formula & space group & case & method & remark & result \\
\hline
PtZnAl4 & I422 & -0.8% uniaxial strain along [001] & PET-OMAD-S (machine-learned potential) & - & strain energy per atom 0.386 meV per atom; uniaxial stress (tension positive) -1.040 GPa \\
Cu4AlGa3O8 & P-3m1 & +1.2% biaxial strain in the (0001) plane & DFT-PBE & - & strain energy per atom 2.396 meV per atom; average in-plane stress (tensile positive) 3.135 GPa \\
HfTiGe2 & Pmma & -1.5% biaxial strain in the (001) plane & MACE-MPA-0 (machine-learned potential) & doubtful & strain energy per atom 7.662 meV per atom; average in-plane stress (tensile positive) -4.852 GPa \\
MoSeTe & No. 186 & (0001)-plane biaxial strain: +1.5% & rev-vdW-DF2 & - & strain energy per atom 5.270 meV per atom; average in-plane stress (tensile positive) 2.503 GPa \\
BiSeI & Pnma & -0.8% uniaxial strain along [010] & PBE+D3(BJ) & - & strain energy per atom 0.279 meV per atom; uniaxial stress (tension positive) -0.341 GPa \\
TaNb3As2Bi2 & No. 25 & +3% uniaxial strain parallel to [001] & WC & - & strain energy per atom 6.757 meV per atom; uniaxial stress (tension positive) 3.384 GPa \\
ordered Ga0.75Al0.25Sb & No. 8 & (001)-plane biaxial strain: -1.2% & DFT-PBEsol & - & strain energy per atom 2.688 meV per atom; average in-plane stress (tensile positive) -1.206 GPa \\
B20 MnSi & P213 & +2% biaxial strain in the (111) plane & PET-OMat-S (machine-learned potential) & - & strain energy per atom 9.936 meV per atom; average in-plane stress (tensile positive) 6.585 GPa \\
quartz (SiO2) & No. 154 & +1% uniaxial strain parallel to [0001] & DFT-PBE & - & strain energy per atom 0.248 meV per atom; uniaxial stress (tension positive) 0.903 GPa \\
ordered Ge0.5Si0.5O2 & No. 4 & (001)-plane biaxial strain: -1% & DFT-PBEsol & - & strain energy per atom 0.420 meV per atom; average in-plane stress (tensile positive) -0.485 GPa \\
TiO2 & No. 62 & sheared by +0.75% between the [100] and [001] axes & DFT-PBE & - & strain energy per atom 0.047 meV per atom; stress in shear 0.178 GPa \\
NbVO5 & Cm & -1.5% biaxial strain in the (001) plane & DFT-PBEsol & - & strain energy per atom 6.015 meV per atom; average in-plane stress (tensile positive) -4.854 GPa \\
Na3BrI2 & No. 164 & under biaxial strain of +3% in the (0001) plane, other dimensions fixed & DFT-PBE & - & strain energy per atom 5.243 meV per atom; average in-plane stress (tensile positive) 1.021 GPa \\
Zr2CN & No. 166 & (0001)-plane biaxial strain: +0.75% & PET-OMAD-S (machine-learned potential) & - & strain energy per atom 1.870 meV per atom; average in-plane stress (tensile positive) 3.247 GPa \\
TiNb2CN2 & I4mm & +1.6% uniaxial strain along [001] & PET-OMat-S (machine-learned potential) & - & strain energy per atom 3.824 meV per atom; uniaxial stress (tension positive) 6.936 GPa \\
Sc2S3 & No. 12 & -1% uniaxial strain parallel to [010] & SevenNet-0+D3(BJ) (machine-learned potential) & - & strain energy per atom 0.623 meV per atom; uniaxial stress (tension positive) -0.985 GPa \\
ice VIII (H2O) & No. 141 & (001)-plane biaxial strain: +0.5% & revPBE+D3 & - & strain energy per atom 0.069 meV per atom; average in-plane stress (tensile positive) 0.379 GPa \\
In5Ga2PAs6 & No. 160 & under biaxial strain of +1.5% in the (0001) plane, other dimensions fixed & GFN1-xTB (tight binding) & - & strain energy per atom 4.407 meV per atom; average in-plane stress (tensile positive) 1.742 GPa \\
ordered ZnS0.625Se0.375 & No. 156 & -2% uniaxial strain parallel to [1-100] & Stillinger-Weber (force field) & - & strain energy per atom 2.179 meV per atom; uniaxial stress (tension positive) -1.627 GPa \\
Zr3N2O3 & No. 36 & (001)-plane biaxial strain: -2.25% & DFT-r2SCAN & doubtful & strain energy per atom 18.14 meV per atom \\
In4AsN3 & P-43m & -1.5% uniaxial strain along [001] & CHGNet 0.3.0 (machine-learned potential) & - & strain energy per atom 0.347 meV per atom; uniaxial stress (tension positive) -0.398 GPa \\
AgSbTi2O6 & No. 146 & (0001)-plane biaxial strain: -2.25% & MACE-MPA-0 (machine-learned potential) & doubtful: it relaxed to a cell whose proportions differ from the given one's by over 8% & strain energy per atom 7.720 meV per atom; average in-plane stress (tensile positive) -3.923 GPa \\
Ti4C3N & R-3m & -1.2% biaxial strain in the (0001) plane & CHGNet 0.3.0 (machine-learned potential) & - & strain energy per atom 3.438 meV per atom; average in-plane stress (tensile positive) -4.485 GPa \\
Ag3Al5 & No. 123 & under biaxial strain of +3% in the (001) plane, other dimensions fixed & DFT-r2SCAN & doubtful & strain energy per atom 20.46 meV per atom \\
B20 CoSi & P213 & -2% biaxial strain in the (001) plane & GFN1-xTB (tight binding) & - & strain energy per atom 10.55 meV per atom; average in-plane stress (tensile positive) -7.659 GPa \\
cubic AlSb & - & under biaxial strain of +4.5% in the (111) plane, other dimensions fixed & RPBE & - & strain energy per atom 40.66 meV per atom; average in-plane stress (tensile positive) 4.219 GPa \\
orthorhombic PtSi & Pnma & +3% uniaxial strain along [001] & PET-OMat-S (machine-learned potential) & - & strain energy per atom 8.018 meV per atom; uniaxial stress (tension positive) 5.520 GPa \\
w-BN & - & +2% uniaxial strain parallel to [1-100] & PET-OMAD-S (machine-learned potential) & - & strain energy per atom 6.010 meV per atom; uniaxial stress (tension positive) 16.26 GPa \\
TiNbGe4 & No. 22 & (001)-plane biaxial strain: -3% & CHGNet 0.3.0 (machine-learned potential) & - & strain energy per atom 21.13 meV per atom; average in-plane stress (tensile positive) -6.170 GPa \\
Ga3AlP3As & No. 8 & (001)-plane biaxial strain: +1% & PET-OMat-S+D3(BJ) (machine-learned potential) & - & strain energy per atom 1.900 meV per atom; average in-plane stress (tensile positive) 1.435 GPa \\
Hf2ZrTiN4 & No. 10 & (100)-plane biaxial strain: -1% & MACE-MPA-0 (machine-learned potential) & - & strain energy per atom 3.245 meV per atom; average in-plane stress (tensile positive) -4.602 GPa \\
Ca3Pb & No. 221 & (110)-plane biaxial strain: +2% & DFT-r2SCAN & - & strain energy per atom 5.580 meV per atom; average in-plane stress (tensile positive) 1.400 GPa \\